formula & symmetry & system & theory & remark & Fermi contact term for ⁶⁹Ga [MHz] & ⁶⁹Ga anisotropic hyperfine parameter b (A∥ = a + 2b) [MHz] \\
\hline
wurtzite GaN & P63mc & As on N's site next to Fe on Ga's site, charge +1, spin 2, about C3v symmetry, nucleus: Ga with 3 N at 1.92 to 1.93 Å and 1 As at 2.32 Å, 3.83 Å from the atom with the most spin, mean of 3 alike & r2SCAN on HSE06 geometries & may be spin-contaminated; the isotropic part lacks core polarization; in a test radical the isotropic part was over 25% off the all-electron value & 7.30 & 1.39 \\